Crystal & Space group & Functional & Total magnetic moment per atom [μB/atom] \\
\hline
palmierite-type Ba3Nb2O8 & - & DFT (PBE) & 0.0 \\
1T-HfS2 & P-3m1 & r2SCAN+D4 & 0.0 \\
Mn2Au & P6/mmm & DFT (PBE) & 0.0 \\
CuCrCl4 & P4/mbm & r2SCAN+U & 0.5 \\
black phosphorus (P) & - & DFT (PBE) & 0.0 \\
Sc3Ir5Ga2 & R-3m & DFT (PBE) & 0.0 \\
CdInGaTe4 & I-4 & hybrid DFT (HSE06) & 0.0 \\
MgNi3O6 & R3 & DFT (r2SCAN) & 0.2 \\